First-principles data

Compound  Theory  Remark  n-type Schottky barrier [eV]  p-type Schottky barrier [eV]
cubic LaSe(100) on top of rhombohedral ZnTiO3(0001)  r²SCAN+rVV10 with HSE06 band edges  this method failed a lab check: a barrier's change between two metals on one substrate  0.52  4.24
orthorhombic CaTi2O4(001) on top of enargite-type Cu3PSe4(110)  r²SCAN+rVV10 with HSE06 band edges  this method failed a lab check: a barrier's change between two metals on one substrate  0.51  0.57
cubic ZrRu(100) on top of cubic pyrochlore Ca2Ta2O7(100)  r²SCAN+rVV10 with HSE06 band edges  this method failed a lab check: a barrier's change between two metals on one substrate  0.66  3.05
ScSi in contact with GaAs(001)  r²SCAN with HSE06 band edges  this method failed a lab check: a barrier's change between two contacts on one III–V crystal; this method failed a lab check: a barrier's change between two nitrides or other such compounds on Si or Ge  0.34  0.88